Relaxed structures from a DFT study of Cu on Ga's site near the interface of amorphous Al2O3 on amorphous InGaZnO4

They can include metastable forms and reference structures, such as a clean host or a free molecule. Learned potentials proposed many of the starting structures, and made any amorphous part.

A periodic cell (Al52CuGa19In20O158Zn20, charge -2), relaxed in r2SCAN:
270
Lattice="11 0 0 0 11 0 0 0 25.6374" pbc="T T T"
O 0.256 9.997 0.141
Cu 8.037 4.747 0.175
O 7.584 9.473 0.295
O 5.614 7.154 0.438
In 2.531 3.949 0.488
Zn 6.99 0.313 0.64
Zn 3.551 0.606 0.658
Ga 5.656 5.298 1.045
O 5.812 3.31 1.146
In 3.565 7.583 1.071
In 9.459 9.151 1.123
O 1.429 7.886 1.152
O 3.804 5.435 1.309
In 0.126 6.262 1.309
Zn 10.579 3.353 1.448
O 9.386 5.031 1.375
O 3.179 2.257 1.641
O 3.363 9.872 1.566
O 0.695 0.868 1.747
Zn 1.442 9.944 1.842
O 9.333 2.128 2.071
O 1.035 4.466 2.205
O 5.875 0.343 2.36
Ga 5.779 2.182 2.534
O 9.613 7.545 2.583
O 8.837 10.536 2.576
Ga 10.265 0.699 2.885
O 6.401 5.663 2.86
Zn 8.479 5.838 2.994
O 4.314 7.761 3.068
Ga 2.817 2.056 3.399
O 0.379 9.762 3.497
In 4.284 9.946 3.456
Zn 8.809 2.938 3.687
O 1.011 6.736 3.666
O 7.089 2.169 3.87
O 4.581 2.754 3.877
Zn 4.987 4.75 3.953
Ga 1.379 4.892 3.981
Ga 10.736 8.081 3.98
In 7.391 10.95 4.128
O 2.943 0.416 4.182
Zn 2.835 7.197 4.203
In 6.023 7.376 4.316
O 1.72 3.048 4.447
O 9.336 4.603 4.362
O 6.004 9.442 4.485
O 10.185 1.474 4.615
O 3.219 5.283 4.582
Zn 1.555 10.256 4.958
O 7.899 6.942 5.071
O 2.926 8.874 5.123
Ga 5.729 2.456 5.455
O 6.143 4.289 5.553
O 8.686 10.072 5.572
Zn 0.127 2.966 5.674
O 10.647 8.138 5.803
O 0.856 4.926 5.904
O 6.616 0.943 5.963
In 8.224 5.051 6.021
O 5.079 6.884 6.165
In 2.804 4.039 6.353
In 9.791 0.538 6.485
O 4.164 2.334 6.588
In 8.662 8.256 6.634
Zn 0.268 6.535 6.728
O 0.858 10.757 6.738
In 3.838 8.321 6.917
Zn 2.736 0.94 7.062
O 9.747 2.637 7.102
O 1.507 2.534 7.197
O 4.154 10.419 7.307
Zn 5.613 5.415 7.378
O 9.396 6.319 7.445
O 1.736 7.677 7.622
In 6.363 10.829 7.651
O 7.395 4.436 7.838
O 7.05 8.835 7.867
Ga 0.812 9.291 7.87
O 3.98 4.514 8.035
O 8.442 0.42 8.154
In 8.078 2.549 8.507
Ga 4.407 2.715 8.536
O 10.122 9.056 8.637
O 6.071 1.871 8.664
In 0.237 3.041 8.805
O 4.17 8.344 9.041
O 3.312 1.182 9.133
Zn 8.522 5.505 9.063
Ga 3.862 10.246 9.2
O 5.91 6.125 9.284
O 1.941 9.775 9.345
O 10.932 1.144 9.64
Zn 2.26 7.627 9.583
O 9.414 3.799 9.668
In 6.269 8.158 9.677
O 5.661 10.397 9.844
O 1.709 3.884 10.001
In 9.352 10.9 9.974
Zn 1.639 0.514 10.146
Ga 9.986 7.888 10.131
Ga 4.687 5.277 10.345
O 8.319 7.059 10.252
O 4.548 3.412 10.376
O 0.497 6.928 10.385
Zn 6.096 1.27 10.563
O 8.054 1.462 10.613
O 3.202 6.416 10.768
Ga 2.892 2.981 11.18
O 9.772 9.358 11.306
In 1.251 5.332 11.575
O 2.195 1.385 11.742
In 9.195 2.814 11.698
O 3.376 9.352 11.861
O 5.439 5.918 12.023
Zn 7.525 6.251 11.972
Ga 4.222 7.503 11.991
O 5.892 8.478 11.961
O 10.965 3.682 12.17
O 5.221 1.226 12.256
O 8.138 4.507 12.397
Zn 5.01 10.326 12.364
O 2.867 4.229 12.511
O 10.156 1.115 12.829
Ga 0.983 1.272 13.115
Ga 9.807 8.905 13.095
O 8.303 7.73 13.207
O 0.562 8.252 13.422
Ga 2.294 9.119 13.361
Zn 4.352 4.895 13.452
O 3.277 7.328 13.528
O 0.621 5.576 13.644
Ga 5.933 2.034 13.709
O 7.789 2.175 13.806
Ga 6.697 8.427 13.766
Al 0.03 3.969 13.917
O 5.882 3.84 14.017
O 1.528 10.745 13.979
Al 7.773 4.045 14.06
O 6.266 10.187 14.052
O 1.051 2.609 14.353
Al 0.67 6.949 14.649
O 9.504 9.911 14.577
In 9.313 1.047 14.814
O 9.495 3.834 14.826
O 7.479 5.563 15.026
O 3.118 9.213 15.122
O 5.755 7.594 15.214
Al 3.664 7.492 15.35
O 5.326 1.438 15.395
O 4.154 5.684 15.373
O 10.215 7.203 15.589
O 1.993 6.753 15.742
Al 1.962 10.409 15.738
Al 6.198 10.914 15.665
Al 5.854 5.654 15.844
O 3.091 3.408 15.89
Al 9.842 8.945 16.031
Al 1.417 2.53 16.126
Al 8.652 6.461 16.054
O 7.845 0.253 16.225
Al 2.496 5.062 16.16
O 2.25 1.002 16.33
O 8.205 8.222 16.348
O 10.559 1.87 16.427
O 0.716 4.268 16.365
O 0.453 9.629 16.425
Al 4.599 2.726 16.462
Al 9.865 3.567 16.674
O 5.77 4.063 16.796
O 5.53 9.734 16.763
Al 6.52 8.21 16.92
O 8.101 2.741 17.169
O 8.928 5.105 17.174
O 3.995 7.659 17.309
O 6.673 6.374 17.36
Al 7.327 4.24 17.619
O 2.703 10.126 17.66
Al 7.9 1.107 17.781
O 2.612 5.248 17.922
Al 4.203 9.322 17.852
O 4.276 1.886 17.962
O 1.536 2.55 18.118
Al 2.611 1.024 18.193
Al 0.986 9.539 18.156
O 10.272 3.468 18.533
Al 1.152 4.324 18.539
Al 2.848 6.892 18.456
O 6.482 0.508 18.637
O 1.418 7.896 18.61
Al 10.886 1.785 18.712
O 6.788 8.498 18.68
O 10.218 9.056 18.652
O 0.864 0.201 18.848
O 9.333 0.783 18.754
O 0.086 5.718 18.867
Al 7.21 6.807 19.125
O 7.529 4.594 19.328
Al 9.457 4.996 19.271
Al 10.7 7.391 19.303
O 8.933 6.779 19.355
Al 5.087 1.416 19.501
O 4.564 9.399 19.572
Al 9.473 10.287 19.695
Al 6.348 9.898 19.806
O 3.304 0.807 19.926
O 3.562 6.731 20.069
O 1.863 4.273 20.303
O 6.012 6.281 20.3
O 5.961 2.724 20.443
O 0.424 1.924 20.498
O 7.974 10.162 20.51
Al 0.964 0.203 20.747
Al 6.167 4.52 20.714
O 1.963 9.709 20.776
O 5.561 0.282 20.889
O 9.796 4.693 21.024
O 0.086 7.431 21.025
Al 3.716 10.295 20.977
Al 2.952 5.436 21.08
Al 4.97 7.498 21.127
O 10.407 10.419 21.135
O 6.279 8.693 21.427
Al 1.32 3.04 21.459
O 4.386 4.519 21.63
Al 6.573 1.55 21.819
Al 1.612 8.195 21.77
Al 0.118 5.78 21.896
O 3.631 8.508 21.968
Al 7.606 9.604 22.147
O 8.221 2.22 22.2
O 7.192 4.819 22.207
O 1.914 6.371 22.158
Al 8.77 3.976 22.266
O 2.714 2.424 22.41
O 1.031 0.433 22.546
O 0.661 4.101 22.666
O 3.857 10.94 22.794
Al 4.144 3.308 22.902
Al 10.598 10.299 22.932
O 6.939 0.038 22.991
O 5.1 6.729 22.963
O 9.066 9.107 23.042
O 5.599 2.333 23.115
Al 2.481 0.891 23.296
O 10.031 6.03 23.269
O 0.738 8.863 23.283
Al 6.525 5.841 23.503
Al 4.128 8.086 23.597
Al 9.335 7.504 23.827
Al 5.34 10.905 23.772
Al 8.742 1.844 23.94
O 9.342 3.575 23.936
O 7.573 7.177 24.128
O 10.021 0.624 24.186
Al 0.011 4.174 24.289
O 5.375 9.179 24.272
O 4.012 3.47 24.649
O 2.829 8.062 24.731
O 6.411 4.671 24.842
O 2.138 0.732 24.965
Al 5.788 2.712 25.006
Al 1.032 8.467 25.034
O 7.487 1.883 25.16
Al 6.596 8.268 25.184
O 5.183 0.857 25.257
O 1.018 5.261 25.265
O 10.241 7.71 25.343
O 0.429 2.747 25.388
Al 0.447 0.89 25.53

A periodic cell (Al52CuGa19In20O158Zn20, charge -1, net moment 1 μB), relaxed in r2SCAN:
270
Lattice="11 0 0 0 11 0 0 0 25.6374" pbc="T T T"
O 0.221 9.956 0.131
O 7.574 9.479 0.29
O 5.585 7.151 0.419
In 2.546 3.926 0.505
Zn 6.987 0.311 0.664
Zn 3.555 0.565 0.659
Ga 5.595 5.305 1.043
In 3.539 7.593 1.076
O 1.396 7.854 1.131
In 9.443 9.102 1.097
O 5.837 3.331 1.152
O 9.348 4.936 1.319
O 3.764 5.44 1.309
In 0.107 6.215 1.28
O 3.193 2.231 1.638
Zn 10.672 3.244 1.554
O 3.352 9.839 1.574
O 0.684 0.826 1.748
Zn 1.431 9.903 1.84
O 9.335 2.08 2.064
O 1.042 4.45 2.191
O 5.853 0.34 2.344
Ga 5.777 2.176 2.537
O 9.622 7.467 2.533
O 8.821 10.483 2.566
O 6.416 5.636 2.793
Ga 10.258 0.624 2.897
Zn 8.469 5.808 3.013
O 4.325 7.731 3.064
Ga 2.827 2.035 3.406
O 0.359 9.726 3.483
In 4.269 9.922 3.474
O 1.029 6.71 3.635
Zn 8.829 2.882 3.707
O 7.096 2.141 3.857
O 4.583 2.74 3.875
Zn 5.011 4.737 3.961
Ga 1.385 4.876 3.984
Ga 10.736 8.029 3.952
In 7.39 10.933 4.136
O 2.919 0.39 4.171
Zn 2.849 7.167 4.213
O 9.345 4.576 4.327
In 6.027 7.364 4.316
O 1.7 3.03 4.418
O 6.004 9.427 4.472
O 10.18 1.437 4.607
O 3.231 5.253 4.567
O 7.909 6.906 5.025
Zn 1.535 10.218 4.961
O 2.929 8.854 5.108
Ga 5.73 2.443 5.464
O 6.172 4.272 5.525
O 8.69 10.059 5.571
Zn 0.145 2.933 5.682
O 10.634 8.096 5.763
O 0.867 4.92 5.897
O 6.614 0.926 5.958
In 8.253 5.021 6.016
O 5.072 6.865 6.151
In 2.809 4.036 6.362
In 9.789 0.524 6.502
O 4.166 2.331 6.581
In 8.667 8.236 6.623
Zn 0.281 6.532 6.735
O 0.854 10.74 6.732
In 3.842 8.314 6.917
Zn 2.743 0.933 7.071
O 9.739 2.638 7.081
O 1.509 2.527 7.193
O 4.149 10.411 7.298
Zn 5.627 5.418 7.39
O 9.399 6.303 7.427
O 1.737 7.684 7.616
In 6.371 10.817 7.655
O 7.397 4.434 7.827
O 7.044 8.811 7.841
Ga 0.823 9.3 7.901
O 3.993 4.511 8.022
O 8.443 0.414 8.162
In 8.081 2.547 8.513
Ga 4.416 2.717 8.542
O 10.124 9.047 8.632
O 6.076 1.871 8.66
In 0.242 3.042 8.811
O 4.178 8.338 9.034
O 3.323 1.179 9.126
Zn 8.518 5.506 9.062
Ga 3.873 10.241 9.199
O 5.921 6.121 9.29
O 1.955 9.775 9.358
O 10.948 1.123 9.593
Zn 2.271 7.619 9.583
O 9.418 3.799 9.662
In 6.281 8.157 9.677
O 5.681 10.393 9.818
O 1.714 3.891 9.998
In 9.36 10.91 9.991
Ga 9.994 7.893 10.138
Zn 1.651 0.52 10.152
O 8.326 7.064 10.248
O 4.553 3.419 10.375
Ga 4.705 5.282 10.369
O 0.505 6.929 10.379
Zn 6.103 1.261 10.562
O 8.06 1.473 10.61
O 3.215 6.421 10.774
Ga 2.897 2.994 11.182
O 9.782 9.362 11.311
In 1.255 5.34 11.581
O 2.196 1.399 11.74
In 9.189 2.827 11.711
O 3.384 9.364 11.862
O 5.449 5.93 12.037
Zn 7.536 6.269 11.982
Ga 4.23 7.515 11.998
O 5.899 8.491 11.96
O 10.965 3.692 12.17
O 5.229 1.231 12.254
O 8.144 4.524 12.402
Zn 5.004 10.336 12.394
O 2.872 4.24 12.512
O 10.159 1.12 12.821
Ga 0.985 1.284 13.114
Ga 9.814 8.917 13.105
O 8.31 7.744 13.213
O 0.568 8.262 13.427
Ga 2.298 9.128 13.361
Zn 4.352 4.905 13.463
O 3.279 7.341 13.531
Ga 5.938 2.045 13.706
O 0.628 5.586 13.652
O 7.796 2.189 13.799
Ga 6.702 8.439 13.77
Al 0.03 3.98 13.918
O 5.886 3.85 14.016
O 1.539 10.759 13.974
Al 7.773 4.059 14.064
O 6.264 10.197 14.057
O 1.046 2.617 14.357
O 9.512 9.923 14.589
Al 0.676 6.961 14.657
In 9.316 1.055 14.812
O 9.497 3.844 14.832
O 7.484 5.577 15.034
O 3.13 9.229 15.124
O 5.758 7.61 15.22
O 5.327 1.453 15.394
O 4.156 5.701 15.378
Al 3.668 7.509 15.354
O 10.221 7.218 15.6
Al 1.974 10.429 15.728
Al 6.194 10.928 15.668
Al 5.856 5.678 15.845
O 1.998 6.768 15.755
O 3.094 3.422 15.89
Al 9.852 8.96 16.049
Al 1.425 2.543 16.127
Al 8.657 6.479 16.058
O 7.841 0.273 16.224
Al 2.503 5.076 16.168
O 2.262 1.017 16.333
O 10.562 1.877 16.438
O 0.722 4.279 16.376
O 8.21 8.239 16.357
O 0.474 9.644 16.417
Al 4.603 2.742 16.462
Al 9.865 3.577 16.673
O 5.768 4.083 16.792
O 5.534 9.75 16.776
Al 6.526 8.228 16.927
O 8.097 2.762 17.181
O 8.93 5.12 17.183
O 3.998 7.672 17.325
O 6.671 6.394 17.363
Al 7.319 4.262 17.616
O 2.721 10.149 17.677
Al 7.898 1.124 17.779
O 2.618 5.253 17.937
Al 4.213 9.332 17.868
O 4.288 1.913 17.973
O 1.545 2.56 18.125
Al 1.001 9.557 18.143
Al 2.625 1.042 18.195
O 10.279 3.481 18.524
Al 1.141 4.333 18.527
Al 2.843 6.902 18.459
O 6.483 0.526 18.645
O 1.422 7.917 18.612
O 10.217 9.072 18.617
Al 10.885 1.791 18.691
O 6.778 8.515 18.694
O 0.865 0.209 18.846
O 9.329 0.792 18.751
O 0.089 5.74 18.842
Al 7.208 6.817 19.125
Al 9.455 5.02 19.229
O 7.511 4.648 19.322
O 8.935 6.807 19.341
Al 10.7 7.41 19.278
Al 5.102 1.447 19.512
O 4.569 9.414 19.602
Al 9.472 10.29 19.675
Al 6.351 9.93 19.809
O 3.323 0.831 19.938
O 3.534 6.749 20.091
O 1.823 4.288 20.333
O 6.006 6.323 20.32
O 0.41 1.919 20.49
O 5.985 2.768 20.453
O 7.979 10.165 20.507
Al 0.947 0.206 20.737
Al 6.189 4.563 20.723
O 1.959 9.726 20.778
O 5.603 0.332 20.911
O 9.799 4.704 20.965
O 0.09 7.446 21.006
Al 3.701 10.32 20.974
Al 2.935 5.442 21.09
Al 4.953 7.54 21.122
O 10.398 10.411 21.126
Al 1.276 3.038 21.463
O 6.254 8.74 21.474
O 4.377 4.532 21.64
Al 6.615 1.629 21.812
Al 0.076 5.786 21.844
Al 1.613 8.193 21.758
O 3.596 8.509 21.981
Al 7.605 9.643 22.146
O 7.187 4.872 22.241
O 1.861 6.334 22.182
O 8.252 2.355 22.26
Al 8.841 4.178 22.356
O 1.015 0.437 22.546
O 2.668 2.464 22.464
O 0.5 4.033 22.673
O 3.858 10.967 22.778
Al 4.136 3.319 22.9
Al 10.591 10.29 22.916
O 7.005 0.11 23.014
O 5.075 6.749 22.992
O 9.051 9.115 23.043
O 5.594 2.34 23.124
O 9.812 5.988 23.113
Al 2.466 0.887 23.297
O 0.724 8.851 23.27
Al 6.496 5.875 23.527
Al 4.119 8.12 23.606
Al 5.359 10.952 23.736
Al 9.288 7.497 23.785
Al 8.695 1.807 23.929
O 9.289 3.634 24.127
O 10.007 0.629 24.184
O 7.553 7.184 24.173
Al 0.068 4.04 24.349
O 5.371 9.224 24.264
O 4.035 3.498 24.659
O 2.818 8.073 24.736
O 6.47 4.694 24.89
O 2.137 0.671 24.967
Al 5.75 2.694 25.017
Al 1.016 8.441 25.013
O 7.484 1.933 25.198
O 1.009 5.216 25.241
Al 6.565 8.291 25.186
O 5.184 0.868 25.251
O 10.235 7.645 25.287
O 0.467 2.675 25.426
Al 0.444 0.826 25.535
Cu 8.212 4.37 25.634

A periodic cell (Al52CuGa19In20O158Zn20, charge -2), relaxed in r2SCAN:
270
Lattice="11 0 0 0 11 0 0 0 25.6374" pbc="T T T"
O 0.259 9.999 0.146
Cu 8.076 4.732 0.22
O 7.597 9.477 0.266
In 2.557 3.959 0.496
O 5.678 7.172 0.538
Zn 6.997 0.305 0.639
Zn 3.561 0.604 0.659
Ga 5.681 5.297 1.065
In 3.595 7.592 1.051
O 1.45 7.886 1.148
In 9.459 9.143 1.117
O 5.813 3.297 1.16
O 3.827 5.446 1.301
In 0.149 6.263 1.31
O 9.421 5.026 1.413
Zn 10.61 3.344 1.466
O 3.185 2.252 1.642
O 3.374 9.871 1.566
O 0.71 0.863 1.757
Zn 1.453 9.932 1.845
O 9.352 2.122 2.074
O 1.069 4.461 2.2
O 5.883 0.33 2.358
Ga 5.782 2.167 2.543
O 9.619 7.548 2.583
O 8.843 10.53 2.573
Ga 10.275 0.687 2.891
O 6.413 5.634 2.888
Zn 8.499 5.838 3.022
O 4.312 7.754 3.072
Ga 2.818 2.042 3.398
O 0.386 9.756 3.499
In 4.293 9.933 3.458
Zn 8.81 2.928 3.684
O 1.008 6.723 3.663
O 7.094 2.153 3.875
O 4.583 2.737 3.885
Zn 4.993 4.732 3.97
Ga 1.389 4.88 3.982
Ga 10.74 8.076 3.982
In 7.401 10.935 4.13
O 2.952 0.404 4.186
Zn 2.833 7.188 4.193
In 6.028 7.36 4.309
O 1.72 3.034 4.444
O 9.35 4.58 4.38
O 6.016 9.425 4.482
O 10.185 1.457 4.622
O 3.223 5.272 4.589
Zn 1.563 10.245 4.959
O 7.909 6.922 5.067
O 2.925 8.858 5.129
Ga 5.73 2.435 5.462
O 6.145 4.266 5.57
O 8.694 10.059 5.577
Zn 0.119 2.958 5.667
O 10.654 8.126 5.806
O 0.86 4.911 5.905
O 6.616 0.921 5.964
In 8.226 5.032 6.03
O 5.09 6.865 6.163
In 2.804 4.022 6.355
In 9.794 0.526 6.497
O 4.162 2.318 6.591
In 8.666 8.241 6.634
Zn 0.268 6.516 6.728
O 0.863 10.742 6.739
In 3.841 8.296 6.916
Zn 2.739 0.918 7.055
O 9.742 2.627 7.106
O 1.506 2.518 7.193
O 4.163 10.393 7.308
Zn 5.615 5.392 7.377
O 9.398 6.305 7.447
O 1.738 7.65 7.62
In 6.364 10.812 7.655
O 7.402 4.42 7.85
O 7.05 8.819 7.864
Ga 0.81 9.264 7.858
O 3.977 4.496 8.046
O 8.439 0.406 8.165
In 8.079 2.538 8.524
Ga 4.401 2.692 8.539
O 10.12 9.037 8.627
O 6.067 1.856 8.665
In 0.233 3.03 8.791
O 4.17 8.317 9.043
O 3.311 1.156 9.115
Zn 8.529 5.491 9.068
Ga 3.861 10.217 9.2
O 5.905 6.104 9.279
O 1.939 9.748 9.334
O 10.926 1.13 9.621
Zn 2.244 7.597 9.582
O 9.43 3.796 9.681
In 6.27 8.136 9.669
O 5.658 10.378 9.857
O 1.682 3.868 10.016
In 9.345 10.904 9.995
Zn 1.636 0.499 10.104
Ga 9.978 7.876 10.121
Ga 4.666 5.257 10.318
O 8.308 7.049 10.251
O 4.528 3.391 10.382
O 0.479 6.903 10.386
Zn 6.093 1.263 10.562
O 8.049 1.48 10.611
O 3.185 6.385 10.763
Ga 2.873 2.969 11.189
O 9.754 9.342 11.298
In 1.2 5.295 11.589
O 2.187 1.357 11.71
In 9.209 2.818 11.71
O 3.376 9.327 11.832
O 5.424 5.895 12.01
Zn 7.516 6.242 11.967
Ga 4.213 7.476 11.973
O 5.888 8.452 11.963
O 5.204 1.203 12.248
O 10.971 3.639 12.263
Zn 5.012 10.302 12.329
O 8.118 4.497 12.389
O 2.837 4.203 12.533
O 10.122 1.044 12.779
Ga 0.946 1.233 13.051
Ga 9.796 8.908 13.089
O 8.3 7.721 13.215
Ga 2.295 9.102 13.334
Zn 4.353 4.865 13.422
O 0.55 8.255 13.412
O 3.263 7.326 13.513
O 0.586 5.585 13.63
Ga 5.92 2.005 13.698
O 7.772 2.147 13.778
Ga 6.688 8.416 13.76
O 1.53 10.724 13.939
O 5.87 3.813 14.02
Al 0.076 3.962 14.048
Al 7.757 4.021 14.047
O 6.256 10.171 14.056
O 1.02 2.492 14.342
Al 0.658 6.955 14.634
O 9.495 9.911 14.578
In 9.312 1.049 14.788
O 9.451 3.767 14.826
O 7.473 5.55 15.015
O 3.117 9.204 15.114
O 5.746 7.579 15.213
O 4.138 5.669 15.345
Al 3.654 7.48 15.328
O 5.32 1.422 15.392
O 10.213 7.208 15.591
O 1.982 6.749 15.73
Al 1.952 10.403 15.688
Al 6.192 10.899 15.666
Al 5.84 5.65 15.818
O 3.084 3.381 15.852
Al 8.647 6.461 16.033
Al 9.837 8.948 16.03
Al 1.418 2.499 16.094
O 0.676 4.248 16.09
Al 2.462 5.032 16.092
O 7.837 0.266 16.22
O 2.249 0.974 16.33
O 8.199 8.221 16.341
Al 4.599 2.726 16.439
O 0.454 9.64 16.405
O 10.548 1.855 16.469
Al 9.835 3.556 16.658
O 5.758 4.067 16.784
O 5.527 9.717 16.778
Al 6.523 8.195 16.918
O 8.086 2.761 17.207
O 8.934 5.112 17.163
O 6.671 6.363 17.346
O 3.971 7.633 17.29
Al 7.309 4.275 17.613
O 2.718 10.119 17.692
Al 7.895 1.113 17.776
O 4.279 1.898 17.949
O 2.536 5.206 17.861
Al 4.195 9.282 17.85
O 1.541 2.576 18.069
Al 0.98 9.558 18.13
Al 2.619 1.02 18.173
Al 2.764 6.861 18.368
O 10.303 3.494 18.505
O 6.477 0.493 18.63
Al 1.17 4.3 18.646
O 1.378 7.905 18.558
O 10.207 9.08 18.635
Al 10.883 1.785 18.652
O 6.783 8.481 18.684
O 0.869 0.216 18.827
O 9.324 0.799 18.759
O 0.11 5.719 18.893
Al 7.214 6.772 19.125
O 7.508 4.665 19.322
Al 9.466 5.011 19.26
O 8.944 6.792 19.335
Al 10.697 7.408 19.292
Al 5.093 1.439 19.488
O 4.568 9.288 19.61
Al 9.477 10.304 19.695
Al 6.379 9.916 19.795
O 3.321 0.801 19.9
O 3.487 6.733 19.978
O 1.903 4.267 20.33
O 5.947 6.324 20.271
O 5.971 2.738 20.432
O 0.454 1.949 20.456
O 7.984 10.168 20.517
Al 0.971 0.225 20.731
Al 6.13 4.56 20.735
Al 4.887 7.697 20.804
O 1.981 9.73 20.782
O 5.546 0.277 20.863
O 9.794 4.693 21.011
O 0.093 7.452 21.012
Al 3.723 10.333 20.992
Al 2.972 5.474 21.087
O 10.421 10.435 21.125
O 6.269 8.696 21.415
Al 1.333 3.031 21.48
O 4.39 4.531 21.613
Al 6.569 1.561 21.825
Al 1.612 8.209 21.771
Al 0.116 5.791 21.891
O 3.643 8.463 21.944
O 8.222 2.226 22.201
O 7.19 4.841 22.203
O 1.907 6.382 22.152
Al 7.594 9.595 22.15
Al 8.766 3.991 22.265
O 2.738 2.436 22.421
O 1.037 0.476 22.527
O 0.659 4.104 22.663
O 3.859 10.937 22.787
Al 4.158 3.341 22.915
Al 10.602 10.316 22.924
O 6.916 0.037 22.972
O 9.068 9.113 23.031
O 5.613 2.367 23.111
O 10.021 6.044 23.244
O 5.053 6.604 23.205
Al 2.49 0.9 23.3
O 0.747 8.89 23.276
Al 6.537 5.822 23.55
Al 4.146 8.021 23.575
Al 9.338 7.513 23.827
Al 5.336 10.871 23.783
Al 8.753 1.851 23.941
O 9.35 3.581 23.93
O 7.593 7.169 24.146
O 10.029 0.625 24.176
Al 0.025 4.153 24.294
O 5.377 9.153 24.264
O 4.03 3.474 24.661
O 2.836 8.089 24.717
O 6.471 4.638 24.881
O 2.144 0.722 24.964
Al 5.807 2.715 25.014
Al 1.048 8.479 25.03
O 5.187 0.852 25.245
O 7.498 1.87 25.159
Al 6.599 8.252 25.187
O 1.025 5.249 25.262
O 10.262 7.711 25.335
O 0.429 2.732 25.389
Al 0.456 0.883 25.54
